Simulation summary

r²SCAN+rVV10 predicts that tetragonal P42/nmc Hf0.5Zr0.5O2 co-doped with Ta on 6.25% of cation sites and N on 3.12% of anion sites (zero pressure, one Hf15Zr15Ta2O62N2 SQS) has a mean net Bader charge of Ta of 2.90 e, a mean net Bader charge of Hf of 2.73 e, a mean net Bader charge of Zr of 2.69 e, a mean net Bader charge of O of -1.35 e and a mean net Bader charge of N of -1.65 e.